DFT results

Formula  Space group  Case  Method  Remark  Vertical photoionization energy (electron release from charge -3) [eV]
monoclinic HfO2  P21/c  Ba on Hf's site next to a vacancy of O, on the O site with 3 Hf neighbours at a mean 2.08 Å, net spin 0 μB at charge -2 and 1 μB at charge -3  HISS  such values missed their lab check  1.09